Computed values

Compound, Space group, Case, Functional, Remark, Result, observed
MgSi12C12, P-6m2, -, HSE, -, calculated bandgap 1.49 eV, -
BaI2O6, P21/c, -, r²SCAN+rVV10, -, mass per unit volume 4.84 g cm⁻³; cohesive energy of the solid 3.58 eV atom⁻¹, BaI2O6 (C2/c): density 5.23 g/cm³ (293 K)
SrAlSn, P63mc, -, DFT-LDA, -, E_f -0.47 eV atom⁻¹, -
L10 FePd, P4/mmm, -, r²SCAN, -, mass per unit volume 9.83 g cm⁻³; formation energy ΔE_cp relative to the most competing phases 4 meV atom⁻¹; cohesive energy of the solid 4.49 eV atom⁻¹; density of states at the Fermi energy 0.61 per eV per atom, -
stannite-type SnZnAg2S4, -, -, r²SCAN, -, G-modulus 18 GPa; elastic modulus (E) 49 GPa, -
VHfO4, P21/c, -, r²SCAN+U, the magnetic order is undecided, maximum on-site magnetic moment 0.84 μB; saturation magnetic polarisation J_s 0.18 T; magnetic energy difference ΔE = E_other − E_FM (lowest-energy other order) 0.0 meV per magnetic atom, -
AlSb, -, (331) surface plane, r²SCAN+rVV10, may be polar, surface energy 0.98 J m⁻², -
Th2NiTe6, Pm, -, r²SCAN, -, volume 31.1 Å3/atom, -
MgNaSb, P4/nmm, temperature: 300, r²SCAN+rVV10, -, "lattice thermal conductivity along the c axis at 300 K (BTE, r2SCAN) 1.86 W m⁻¹ K⁻¹", -
half-Heusler SnAuMg, F-43m, -, r²SCAN, -, electrical resistivity at 300 K 7.4 μΩ-cm, -
Mg4GeO6, R-3m, "temperature: 300, bands: hse06, carriers: electrons, doping: 19", strained cells' stresses (r²SCAN), -, longitudinal elastic constant c_l (input to AMSET) 254 GPa, -
AgCd2GaTe4, I-42m, "temperature: 300, bands: hse06, carriers: electrons, doping: 19", perturbation theory (r²SCAN), -, ion-clamped dielectric constant passed to AMSET 8.5, -